Computed values

Crystal & Symmetry & Theory & Result \\
\hline
RuOsTa6 & P4/mmm, no. 123 & PBEsol & density of states within about 0.4 eV of the Fermi level 0.538 states/eV per atom; energy of mixing from Ta3Ru and Ta3Os in the P4/mmm structure -2.274 meV/atom \\
AlCu5Pt4 & P-1, no. 2 & PBEsol & density of states within about 0.4 eV of the Fermi level 0.403 states/eV per atom \\